Simulation summary

PBEsol predicts that the band of the wag of SiH2 bonded to two O (mixed with the Si-O stretch of OH bonded to Si; one mode per cell) at the reacting site after the step O-SiH2I* + H2O → O-SiH2(OH)* + HI (earlier: SiH2I2 binds at O-H and loses I as HI) on α-cristobalite SiO$_2$(101) surface with 4.9 single silanol groups per nm² (1.6 nm² cell) (remark: such values missed their lab check in r2SCAN+rVV10; the product may have lower forms) has a harmonic frequency of 893 cm-1.